{"formula": "one Cr atom on free-standing graphene with a four-atom hole (one C and its three neighbours)", "case": "where it lands", "xc": "r2SCAN+rVV10", "net Bader charge of Cr [e]": 1.14, "shortest Cr-C distance [Å]": 1.93}
{"formula": "C dangling bond back-bonded to three Si atoms near the interface of SiO2 on the polar (0001) and (000-1) faces of 4H-SiC", "case": "0.8 Å into the 4H-SiC from interface 2, the C face, (000-1), of 4H-SiC against SiO2, total charge 0, reaction: C• + H2 → C-H + H", "xc": "r2SCAN meta-GGA", "remark": "one path at one site in one model; the H2 is bound to the site; the released atom ends up bonded, not free; the same calculation in HSE06 missed its lab check", "E_TS − E_FS [eV]": 0.93}
{"formula": "perovskite cell of 8 BaTiO3 units with 5 of its titanium atoms replaced by tin", "case": "one quasi-random cell, stress-free, space group Amm2, pseudocubic axes a ≤ b ≤ c, single domain at 0 K and fixed strain", "xc": "r2SCAN+rVV10 with PBEsol's Born charges and ε∞", "remark": "this method missed its lab check", "average static permittivity ⟨ε_s⟩": 24.5, "static dielectric constant along a": 26.3, "static permittivity ε_b": 23.6, "c-axis static dielectric constant": 23.6}
{"formula": "gas-phase dissociative electron attachment e⁻ + Si(OtBu) → Si⁻ + OtBu", "xc": "PBE0-D3(BJ)//ωB97X-D3(BJ)", "remark": "not checked against measurements", "reaction threshold energy from thermochemistry at 0 K [eV]": 3.03}
{"formula": "monoclinic HfO2", "case": "substitutional F impurity at the O site adjacent to a substitutional F impurity at the O site, charge -2, on the O site with 3 Hf at 2.04 to 2.14 Å, atom: F with 3 Hf at 2.16 to 2.80 Å, 1 F at 2.29 Å and 4 O at 2.43 to 2.74 Å, part of the defect", "xc": "HSE06 ΔSCF on r2SCAN geometries", "remark": "such values missed their lab check, which had only other elements", "F 1s core-level binding energy shift relative to substitutional F on the O site in charge state +1 [eV]": -1.78}
{"formula": "5-atom Cu cluster on TiN(111), with a full layer of O in the places of the next N, and H on one O in three", "case": "most stable configuration found, no reaction with the surface", "xc": "GGA-PBEsol", "remark": "the same calculation in r2SCAN+rVV10 missed its lab check; an idealized termination", "ΔE per atom relative to bulk metal [eV]": 1.57, "average binding energy per atom of the supported cluster, free-atom reference (positive = bound) [eV]": 2.50, "fragmentation energy into adsorbed clusters of 3 and 2 atoms [eV]": 1.82}
{"formula": "O-vacancy defect near the interface of an amorphous HfO2 film on amorphous InGaZnO4", "case": "0.5 Å into the amorphous InGaZnO4 from interface 2, total charge 0, reaction: the O vacancy + H2 → 2 H on its cations", "xc": "r2SCAN+rVV10 + transition-state theory with a kT/h prefactor", "remark": "one path at one site in one model; the H2 is bound to the site; not checked against measurements", "log10 of the ZPE-corrected reverse rate constant in s⁻¹ at 125 °C": 5.2, "log10 of the ZPE-corrected reverse rate constant in s⁻¹ at 400 °C": 8.6}
{"formula": "amorphous phase of HfSiO4", "case": "one H2 molecule, lowest-energy interstitial site of one cell, centre 2.73 Å from the nearest pristine host atom, shortest contact with the host H···O 2.54 Å", "xc": "r2SCAN on r2SCAN+rVV10 geometries", "remark": "not checked against measurements; a learned potential made the glass", "insertion energy (from the gas phase, negative when bound) [eV]": -0.12}
{"formula": "the gas-phase reaction AlMe2(SiH3) → AlMe2 + SiH3", "xc": "a collision-limit estimate on ωB97M-V//PBE0-D3(BJ)", "remark": "not checked against measurements", "log10 of the upper-bound first-order rate constant (s⁻¹) in the high-pressure limit at 200 °C": -16.3, "log10 of the upper-bound first-order rate constant (s⁻¹) in the high-pressure limit at 300 °C": -10.5, "log10 of the upper-bound first-order rate constant (s⁻¹) in the high-pressure limit at 400 °C": -6.5}
{"formula": "clean GaP (110)", "case": "reaction Mg (adatom) + Ga (top layer) → Mg (top layer) + Ga (adatom) (an adatom's exchange into the top layer), 1.25 nm² slab cell", "xc": "transition-state theory on HSE06-D3(BJ)//r2SCAN+rVV10", "remark": "not checked against measurements", "lg(k/s⁻¹) at 400 °C": 3.6, "lg(k/s⁻¹) at 550 °C": 5.4, "lg(k/s⁻¹) at 700 °C": 6.6}
{"formula": "amorphous Si2N2O with 1.7 NH2, 3.4 OH and 3.4 NH per nm²", "case": "reaction O-[C3H9Si]* + HfCl4 → O-HfCl3* + [C3H9Si]Cl at a full inhibitor layer of (dimethylamino)trimethylsilane (bound by SiMe3(NMe2) + H* → SiC3H9* + C2H7N; 2.5 per nm²), less one molecule per cell,, 1.18 nm² cell, gas at 10 Pa", "xc": "transition-state theory on ωB97M-V//r2SCAN+rVV10", "remark": "not checked against measurements; its edge-sharing tetrahedra may be unusually reactive; one patch of a glass that a learned potential made; the slab has a lower form; with estimated vibrations", "common logarithm of the forward reaction rate coefficient (per second, from the adsorbed state) at 250 °C": -2.4}
{"formula": "a free-standing (0001) film of 6 cation layers cut from wurtzite (P63mc) AlN", "case": "2×2 cell, with 4 × (Cl⁻ added on the positive face and H⁺ added on the negative face) per 33 Å² cell", "xc": "r2SCAN+rVV10", "remark": "not checked against measurements; unsure, as the film's gap is nearly or fully closed in r2SCAN+rVV10; sensitive to the arrangement of H", "vacuum level offset ΔE_vac (positive polar face minus negative polar face) [eV]": 4.90}
{"formula": "second intermediate in the aqueous cleavage of the Ga-O bond of Ga(OH)2(H2O)-OGa(OH)2(H2O) (a cluster model of Ga2O3) by NH2OH (by its O)", "case": "3 further explicit waters, etchant at 1 mol/L, a path on which the metal first binds the new group; at this point: with the bond whole and a new group other than water on the metal", "xc": "ωB97M-V/SMD//B3LYP-D4", "Wiberg bond order between the central Ga and the leaving O": 0.51, "IAO charge on the central Ga atom [e]": 1.37, "IAO charge q(O) of the leaving atom [e]": -0.83}
{"formula": "a-InGaZnO (In:Ga:Zn = 4:1:1)", "case": "Ga atom (bonded to 5 O; 3.41 Å from the defect) at an O vacancy holding one H (charge -1; as H on metal; the missing O was bonded to 2 In and 2 Ga; nearest metals Ga at 1.8 Å, Ga at 2.2 Å, In at 2.3 Å, In at 2.3 Å and Ga at 3.4 Å)", "xc": "LAK on r2SCAN geometries", "remark": "such values missed their lab check; a learned potential made the glass; the structure isn't a minimum in HSE06; it may ionize in a larger cell; metals trap two of the electrons, and in HSE06 such forms are almost never as stable as charge +1", "⁷¹Ga quadrupole coupling C_Q (eQV_zz/h) [MHz]": 14.5}
{"formula": "C", "sg": "Fd-3m", "case": "Cl on C's site, charge -1, spin 1, about C2v symmetry, nucleus: C with 4 C at 1.53 to 1.55 Å, 2.33 Å from the atom with the most spin, mean of 2 alike", "xc": "HSE06 hybrid DFT", "isotropic ¹³C hyperfine coupling constant [MHz]": 9.39, "¹³C anisotropic hyperfine parameter b (A∥ = a + 2b) [MHz]": 0.82, "net unpaired spin inside the atomic Voronoi polyhedron [electrons]": 0.017, "s-projected spin magnetization within the atom's PAW sphere [electrons]": 0.003, "site-projected net spin of p character (PAW sphere) [electrons]": 0.006}
{"formula": "Si(111) with a single hydrogen atom chemisorbed on each first-layer silicon atom", "case": "etch step (*Si)3Si• + XeF2(g) → (*Si)3SiF + XeF(g) (the dangling bond taking F from XeF2), periodic slab with a lateral area of 1.15 nm²", "xc": "rev-vdW-DF2//r2SCAN+rVV10", "remark": "not checked against measurements; other bonds change too", "relative energy of the adsorbed product state (separated reactants = 0) [eV]": -5.59}
{"formula": "amorphous Ru50Ta50 with one added Mg atom", "case": "largest-void insertion with ionic relaxation, mean of the per-site values", "xc": "r2SCAN meta-GGA", "remark": "a learned potential made the glass", "Bader charge of Mg at the transition state of the easiest hop [e]": 1.54, "atomic volume of Mg from Bader analysis, saddle point of the easiest hop [Å3]": 5.4, "atomic magnetic moment of Mg at the saddle of the minimum-barrier hop [μB]": 0.0, "nearest-neighbor distance of Mg at the saddle point of the lowest-barrier hop [Å]": 2.54}
{"formula": "Si36F8O68 model of FSG (SiOF) containing 7 atom % F", "case": "reaction Si-F + HF → Si-F + HF of one molecule with one Si-F bond, one 1.58 Å bond taken as typical, bond lengths at the attacked Si: 1.58 Å to F and 1.60, 1.60, 1.61 Å to O, outgoing F attached to 1 Si", "xc": "PBE0-D3(BJ) on r2SCAN+rVV10 geometries", "remark": "the same calculation in r2SCAN+rVV10 missed its lab check on reaction energies; the glass is a bond-switching model; an exchange, so it measures only a rearrangement of the glass", "ΔE_r (free gas + empty glass → reacted glass + free gaseous byproduct, < 0 if favorable) [eV]": 0.00}
{"formula": "substitutional F on the O site in amorphous Ga-Zn-O (Ga:Zn = 1:5)", "case": "parent site O, CN = 4: Ga (1.82 Å), Zn (1.96, 2.02, 2.38 Å)", "xc": "HISS", "remark": "a learned potential made the glass; not checked against measurements; one site in one model", "(+1/-1) defect level below the bottom of the conduction band [eV]": 0.01}
{"formula": "amorphous TiO2 film surface with an areal OH density of 4.1/nm²", "case": "reaction O-H* + Ti(NMe2)4 → O-Ti(NMe2)3* + HNMe2 (Ti(NMe2)4 = tetrakis(dimethylamido)titanium) at a full inhibitor layer of butanethiol (bound by BuSH + OH* → C4H9S* + H2O; 2.7 per nm²), lateral cell area: 1.46 nm²", "xc": "r2SCAN+rVV10", "remark": "not checked against measurements; a surface atom is drawn up, over an unknown barrier; one patch of a glass that a learned potential made", "reaction energy to the adsorbed products, relative to the separated reactants [eV]": -1.42}
{"formula": "cubic Cu2O", "sg": "Pn-3m", "case": "interstitial H atom adjacent to a substitutional Na impurity at the Cu site, 0 charge state, slightly distorted from Cs to C1 symmetry", "xc": "HSE06 at r2SCAN's lattice", "interatomic distance d_H–Cu from the defect H, averaged over 3 adjacent Cu atoms [Å]": 1.769}
{"formula": "amorphous Si40O70 cell representing SiOₓ at x = 1.75", "case": "one H2O molecule", "xc": "r2SCAN on r2SCAN+rVV10 geometries", "remark": "not checked against measurements; the glass is a bond-switching model", "activation energy for permeation, from the gas phase to the top of the easiest path through the glass (median of 5 cells) [eV]": 0.48, "5-cell median of the bottleneck energy on the easiest diffusion path through the glass, relative to the most stable site [eV]": 0.80}
{"formula": "gas-phase dissociative electron attachment e⁻ + BCl2(NMe2) → BCl(NMe2) + Cl⁻", "xc": "PBE0-D3(BJ)//ωB97X-D3(BJ)", "remark": "not checked against measurements", "reaction threshold energy from thermochemistry at 0 K [eV]": 1.55}
{"formula": "elementary step cyclo[CCH2CH2CHCHCHCH2CH]* ⟶ cyclo[CCH2CHCHCHCHCH2CH]* + H* on the Al-terminated (001) facet of θ-phase CuAl2", "xc": "rev-vdW-DF2", "remark": "this method missed its lab check", "forward activation barrier from the adsorbed reactant [eV]": 1.25}
{"formula": "+2 charged peroxide defect (self-trapped holes) in amorphous indium gallium zinc oxide (In:Ga:Zn = 4:2:3)", "case": "on atoms within a few Å of an O site at the top of the valence band, originally bonded to In at 2.10 Å, In at 2.11 Å, In at 2.17 Å, Zn at 2.34 Å, Fermi level at the conduction band minimum, against the perfect film", "xc": "HISS", "remark": "a learned potential made the glass; not checked against measurements, and a related check on crystals missed; one site in one model", "defect formation energy, q = +2 [eV]": 3.99}
{"formula": "substitutional Ni on Al sites at the Σ3 (112)[1-10] STGB in CsCl-structured NiAl", "case": "GB solute coverage = 2.49 atoms nm⁻²", "xc": "PBEsol + Landauer transport", "remark": "the same calculation in r2SCAN missed its lab check on pure metals' clean boundaries; may not be converged", "solute-induced increase in specific grain boundary resistance [fΩ m²]": 0.071, "ASR (area-specific resistance) [fΩ m²]": 0.352, "⟨R⟩, average electron reflection probability [%]": 27.0, "conductance per area from the Landauer formula [×10¹⁵ S/m²]": 0.7669}
{"formula": "a-InGaZnO (In:Ga:Zn = 1:1:2)", "case": "O atom (of a hydroxyl; neighbours Zn at 2.06 Å (which has 5 O), Zn at 2.12 Å (5 O), In at 2.20 Å (5 O); H at 0.995 Å; 1.0 Å from the defect) at interstitial H (charge -1; as a hydroxyl; nearest metals In at 2.5 Å, In at 2.6 Å, Zn at 2.6 Å, Zn at 2.8 Å and In at 2.9 Å)", "xc": "LAK ΔSCF on r2SCAN geometries", "remark": "a learned potential made the glass; metals trap two of the electrons, and in HSE06 such forms are almost never as stable as charge +1; without the cell's charged background, about 0.2 eV higher per unit of positive charge", "O 1s chemical shift in binding energy, referenced to the average of all O sites in the defect-free film [eV]": 0.52}
{"formula": "(0001) surface of fluorinated α-Al2O3, 15.3 F atoms/nm²", "case": "reaction Al* + 3 F* + 3 H2(g) → Al vacancy + AlH3(g) + 3 HF(g) at a top Al atom (originally bonded to 3 O and 3 F), lateral cell area of 1.37 nm²", "xc": "r2SCAN+rVV10", "remark": "this method missed its lab check on which materials etch", "overall reaction energy per removed atom [eV]": 10.20}
{"formula": "HfO2/SiO2/Si(001)", "case": "O atom (bonded to 1 Si at 1.66 Å and 1 Hf at 1.99 Å with an angle of 130°; 2.7 Å from the defect's centre; 2.6 Å into the amorphous SiO2 from the SiO2/HfO2 interface nearest the channel's lower face) at an O vacancy (charge 0; 2.2 Å into the amorphous SiO2 from the Si/SiO2 interface at the channel's lower face) in a stack", "xc": "HSE06 ΔSCF", "remark": "atoms' shifts narrowly missed their lab check; one small model of the interface", "O 1s binding energy shift with respect to the same atom without the defect [eV]": -0.26}
{"formula": "NH3* + F* -> NH2* + HF* on Ni/Si-terminated NiSi (111)", "xc": "harmonic transition-state theory on rev-vdW-DF2", "remark": "this method missed its lab check on barriers", "200 °C forward rate constant per site at unit coverages, log10(k/s⁻¹)": -2.3, "300 °C forward rate constant per site at unit coverages, log10(k/s⁻¹)": 0.2, "400 °C forward rate constant per site at unit coverages, log10(k/s⁻¹)": 2.0}
{"formula": "amorphous In-Zn oxide (In:Zn = 1:2)", "case": "O atom (bonded to 2 In and 2 Zn; 2.41 Å from the defect) at interstitial H (charge -1; as H on metal; nearest metals Zn at 1.7 Å, Zn at 1.7 Å, Zn at 1.8 Å, Zn at 2.8 Å and In at 3.2 Å)", "xc": "HSE06 on r2SCAN geometries", "remark": "such values missed their lab check; a learned potential made the glass; it may ionize in a larger cell; usually not the lowest form at this charge", "¹⁷O C_Q [MHz]": 2.70}
{"formula": "beta-Si3N4", "case": "interstitial Fe atom, charge -2, spin 1, about Cs symmetry, nucleus: N with 4 Si at 1.80 to 1.89 Å, 2.78 Å from the atom with the most spin", "xc": "PBEsol on HSE06 geometries", "¹⁴N isotropic hyperfine coupling constant [MHz]": -3.85, "dipolar hyperfine coupling T of ¹⁴N (A∥ = A_iso + 2T) [MHz]": -0.39, "net unpaired spin inside the atomic Voronoi polyhedron [electrons]": -0.053}